Calculated properties

Within PET-OMat-S (machine-learned potential), a (101̄0)-oriented Sc₄Pd₂AuGa surface [R3̄m] (slab thickness = 6.7 Å) is found to have a specific surface energy of 1.24 J/m².
Within HSE06, a (010)-oriented NbFeGe surface [Pnma] (slab thickness = 7.6 Å) (remark: doubtful: it includes the strain energy of another functional's geometry) is found to have a specific surface energy of 0.62 J/m².
Within HSE06, a (112̄0)-oriented trigonal BaSi₂ surface (slab thickness = 10.1 Å) (remark: doubtful: it includes the strain energy of another functional's geometry) is found to have a specific surface energy of 0.50 J/m².
The (001) surface of Ti3VC3 [Cmcm] (8.6 Å film) was studied in PET-MAD-S 1.6 (machine-learned potential), where its specific surface energy equals 1.91 J/m².
Within r2SCAN+SOC, the (010) surface of Ru3GaAl2 [Cmmm] (12.6 Å film) is found to have a specific surface energy of 2.51 J/m².
a (001)-oriented Sr₂NF surface [Fd3̄m] (slab thickness = 5.3 Å) was studied in r2SCAN, where its specific surface energy equals 0.52 J/m².
a (100)-oriented SrS₃ surface [P4̄2₁m] (slab thickness = 6.7 Å) was studied in PBEsol, where its specific surface energy equals 0.36 J/m².
a (001)-oriented Sr₈Ca surface [I4/mmm] (slab thickness = 8.8 Å) was studied in HISS (remark: doubtful: it includes the strain energy of another functional's geometry), where its specific surface energy equals 0.35 J/m².
a (010)-oriented Zr₃Zn₄In₂ surface [C2/m] (slab thickness = 4.4 Å) was studied in PET-OMat-S (machine-learned potential), where its specific surface energy equals 1.11 J/m².
Within HSE06, a (311)-oriented Pt surface [Fm3̄m] (slab thickness = 7.1 Å) (remark: doubtful: it includes the strain energy of another functional's geometry) is found to have a specific surface energy of 1.93 J/m². When Pt (Fm-3m) is measured, the mean surface energy is 2.28 J/m² (polycrystal).
a (010)-oriented Pt₂B surface [Fddd] (slab thickness = 10.7 Å) was studied in r2SCAN, where its specific surface energy equals 1.53 J/m².
Within LAK, a (001)-oriented Sn₄OF₆ surface [P2₁2₁2₁] (slab thickness = 8.0 Å) (remark: doubtful: it includes the strain energy of another functional's geometry) is found to have a specific surface energy of 0.23 J/m².
a (110)-oriented B2 LaTl surface (slab thickness = 11.1 Å) was studied in r2SCAN+SOC (remark: doubtful: it includes the strain energy of another functional's geometry), where its specific surface energy equals 0.79 J/m².
Within HSE06, a (110)-oriented Ta₅W₄Cu surface [P4/mmm] (slab thickness = 9.1 Å) (remark: doubtful: it includes the strain energy of another functional's geometry) is found to have a specific surface energy of 2.98 J/m².
Within LDA, the (110) surface of AuAg8 [I4/mmm] (18.2 Å film) (remark: doubtful: it includes the strain energy of another functional's geometry) is found to have a specific surface energy of 1.31 J/m².
a (001)-oriented TiNiAl₂ surface [Cmcm] (slab thickness = 12.5 Å) was studied in MEAM (force field), where its specific surface energy equals 1.90 J/m².